transition-state theory on HSE06-D3(BJ)//r2SCAN+rVV10 run on hydroxylated monoclinic HfO2(-111), with 2.3 terminal OH and 2.3 bridging OH per nm², reaction O-H* + MoO2Cl2 → O-MoO2Cl* + HCl at a full inhibitor layer of butanethiol (bound by BuSH + OH* → C4H9S* + H2O; 3.8 per nm²), 1.31 nm² cell, gas at 10 Pa (remark: not checked against measurements; from a constrained structure, not a true saddle; the inhibitors move aside, over an unknown barrier; the products lie above the transition state; the separated products may be too high; with estimated vibrations) finished: log10(net TOF / s⁻¹) at 250 °C, without competing reactions = -5.1, log10(net TOF / s⁻¹) at 400 °C, without competing reactions = -3.5, log10(net TOF / s⁻¹) at 550 °C, without competing reactions = -2.6